Computed values

α-lithium aluminate (space group R-3m); DFT-r2SCAN; density-of-states mass of the electrons: 0.54 mₑ; density-of-states mass of the holes: 7.71 mₑ; electrons' least distance to the next band, among the states near their edge: 1.89 eV; electron mass in the lightest direction: 0.47 mₑ; electron mass in the heaviest direction: 0.72 mₑ; distance from the electrons' edge to the other spin's: 0.00 eV